Calculations on the P defect of charge +1 migrating via a 125° Si⁴⁺-O-Si⁴⁺ linkage (across linkage 5) in model A of the amorphous SiO₂ network with HSE yield a formation energy relative to the atom in crystalline Si and a host with the same charge of -1.56 eV, an energy change in the hop of 0.151 eV and a migration barrier of 2.35 eV. Calculations on the B atom jumping along Si(0)–Si(III)–O in Si(110)/SiO₂ interface model A (entry 1, d(Si–Si) = 2.33 Å, ∠Si–O–Si = 125°) at strain ε = -3.0% and charge q = +1 with HSE yield a formation energy relative to the atom in crystalline Si and a host with the same charge of 2.24 eV, an energy change in the hop of -2.11 eV and a migration barrier of 0.956 eV. Calculations on the oxygen diffusion hop along Si⁰–Si¹⁺–O in SiO₂/Si(111) interface model E (entry 21, d(Si–Si) = 2.38 Å, ∠Si–O–Si = 127°) at strain ε = -1.5% and charge q = +1 with HSE yield a formation energy relative to the atom in crystalline Si and a host with the same charge of -0.909 eV, an energy change in the hop of 5.22 eV and a migration barrier of 5.22 eV.